Computed values

| Compound | Case | Theory | Remark | Zr 3d initial-state CLS (binding-energy scale, perfect-crystal reference) of one atom at a distance of 2.8 Å from the defect centre [eV] |
|---|---|---|---|---|
| m-zirconium oxide | pair made of an Al atom occupying a Zr lattice site and an Al atom occupying a Zr lattice site, charge state -2 | r²SCAN | such values missed their lab check, which had only other elements | -0.46 |